{"formula": "N on O's site near the interface of amorphous HfO2 on amorphous InGaZn4O7", "case": "2.8 Å into the amorphous HfO2 from interface 2, at a site bonded to 3 Hf + 1 Zn", "xc": "HSE06", "remark": "one site in one model; one charge is only metastable; includes a wider rearrangement of the stack; not converged with the cell's size; this method missed its lab check", "transition level above valence band of amorphous InGaZn4O7 (+1/0) [eV]": 2.48, "transition level below conduction band of amorphous InGaZn4O7 (+1/0) [eV]": -0.01, "transition level above valence band of amorphous HfO2 (+1/0) [eV]": 2.42, "transition level below conduction band of amorphous HfO2 (+1/0) [eV]": 3.14}